Calculated properties

CuNi$_{2}$Au$_{3}$Ag$_{3}$In$_{6}$ (space group R3, #146)
functional: r2SCAN
formation energy per atom: -0.08 eV atom⁻¹

MgZnSnO4 (space group Imma)
functional: SevenNet-0 (machine-learned potential)
formation energy per atom: -1.91 eV atom⁻¹

Cd$_{2}$Zn$_{3}$S$_{4}$Se (space group Imm2, #44)
functional: LDA
remark: doubtful: it includes the strain energy of another functional's geometry
formation energy per atom: -0.70 eV atom⁻¹

Hg$_{8}$Se$_{3}$STe$_{4}$ (space group C2, #5)
functional: r2SCAN
formation energy per atom: -0.20 eV atom⁻¹